HSE run on zincblende boron phosphide, Mn_i finished: distance from the Mn atom to its nearest neighbour, B (charge +2) = 2.06 Å, distance from the Mn atom to its nearest neighbour, B (charge +1) = 2.04 Å, distance from the Mn atom to its nearest neighbour, B (charge 0) = 2.01 Å, distance from the Mn atom to its nearest neighbour, B (charge -1) = 2.01 Å
TASK run on an N vacancy with added 2 H near the interface of SiO2 on the polar faces of GaN, 1.3 Å into the GaN from interface 1, the Ga face, (0001), of GaN against SiO2 (remark: one site in one model; a metastable level in HSE06; the same calculation in HSE06 missed its lab check) finished: transition level above valence band of GaN (0/-1) = 1.86 eV
DD-r²SCAN run on θ-aluminum oxide in C2/m, V_Al, Al site with O coordination number 4 and average bond distance 1.77 Å, supercell moment 1 μB for charge -2, 0 μB for charge -3 (remark: an unsure charge correction; such barriers missed their lab check, and real ones can be far lower) finished: classical capture barrier from the configuration-coordinate curves (electron capture at charge -2) = 1.97 eV, Marcus capture barrier (electron capture at charge -2) = 1.78 eV, Marcus capture barrier (hole capture at charge -3) = 0.69 eV
GGA-PBEsol run on Rh in Fm-3m, solute Si on the (111) surface, unreconstructed, with the B step (close-packed, with a triangular microfacet), on the vicinal (332) surface with terraces 12.3 Å wide, one Si per 8.0 Å of step, with Si in place of a top-layer Rh atom at the step's foot finished: height above the unrelaxed step edge = -2.14 Å, offset from the unrelaxed step edge towards the lower terrace = 0.86 Å, shortest Si-Rh distance = 2.50 Å
r²SCAN molecular dynamics run on uncovered W(100) substrate, one impact of a neutral 25 eV He atom, normal incidence, impact line 1.63 Å from a top W atom and 1.06 Å from another W atom 1.5 Å below the top, slab at 0 K (remark: not checked against measurements; a longer run might end differently; the slab is thin for this impact; one trajectory, not a mean) finished: relaxed depth of the He that stays (below the host's highest atom, negative above it) = 8.4 Å, distance from the He that stays to the nearest W atom (after relaxing) = 1.85 Å, number of the slab's bonds left broken (between the atoms that remain, after relaxing) = 0.00
r²SCAN run on Σ9(221)[1-10] STGB in CsCl-type RuAl with Co substituted for Al, 1.25 at/nm² of solute finished: shortest Co-Ru distance = 2.34 Å, shortest Co-Al distance = 2.72 Å, Bader charge of the Co solute = -0.07 e, expansion normal to the boundary, relative to the clean one = -0.01 Å
HSE run on low quartz (silicon dioxide), S_O-V_Si associate, q = -1, S = 1/2, approximately C1 symmetry (remark: this charge is never the stable one) finished: net spin on all the O atoms = 0.41 electrons, net spin on all the S atoms = 0.56 electrons, net spin on all the Si atoms = 0.03 electrons
r²SCAN on HSE06 geometries run on zircon-type ZrSiO4, F_O-V_Si associate, charge 0, spin 1/2, about Cs symmetry, nucleus: Zr with 8 O at 2.14 to 2.20 Å, 2.16 Å from the atom with the most spin (remark: the isotropic part lacks core polarization; in a test radical the isotropic part was over 25% off the all-electron value) finished: axial ⁹¹Zr hyperfine coupling b (A∥ = a + 2b) = -0.51 MHz